compound  space group  system  method  result
ordered GaTe0.25S0.75  #8  two-dimensional structure, 2L  HSE06+D3  calculated minimum direct band gap 1.979 eV
FeP4Ru(110) slab  #10  12.2-Å-thick slab  HISS  calculated minimum direct band gap 0.456 eV
Al4As2PSb  #121  -  PBEsol+D3(BJ)  calculated minimum direct band gap 1.107 eV
Ag3PTe4  #31  -  HSE03  calculated minimum direct band gap 0.593 eV; mh* (harmonic average over directions) 0.216 m₀
Rb2BaSn2Se4  C2/m  (010) surface, 8.5 Å film  DFT-HSE06  calculated minimum direct band gap 1.915 eV
bismuth diselenide  #12  two-dimensional structure, 2L  HSEsol+SOC  calculated minimum direct band gap 1.233 eV
KLiMgO2(110) slab  #12  9.5-Å-thick slab  DFT (LDA)  calculated minimum direct band gap 1.960 eV
CdZn4Te5  I-4  (100) surface, 9.7 Å film  DFT-HSE06  calculated minimum direct band gap 2.147 eV
CuInS3Sr(001) slab  #11  8.1-Å-thick slab  PBEsol+U  calculated minimum direct band gap 0.660 eV
CaI6KSb(11-20) slab  #149  3.9-Å-thick slab  DFT-HSE06  calculated minimum direct band gap 2.500 eV
MoSSe  #58  two-dimensional structure, 3L  MVS  calculated minimum direct band gap 1.718 eV
BeCN2(110) slab  #122  13.6-Å-thick slab  HSEsol  calculated minimum direct band gap 5.696 eV
Ga2O7Si2(110) slab  #12  14.5-Å-thick slab  r²SCAN+D4  calculated minimum direct band gap 4.042 eV
K2MgSnTe4(100) slab  #121  4.3-Å-thick slab  GW (G0W0 from r²SCAN)  calculated minimum direct band gap 4.309 eV
LiC2HO2(010) slab  #2  9.4-Å-thick slab  HSE06@PBE  calculated minimum direct band gap 4.467 eV
Cd2S2TeZn(11-20) slab  #156  8.3-Å-thick slab  r²SCAN+D3(BJ)  calculated minimum direct band gap 1.775 eV